Formula; Space group; Functional; Volume per atom [Å³/atom]
CuNi3La2; Fmmm, #69; r2SCAN; 19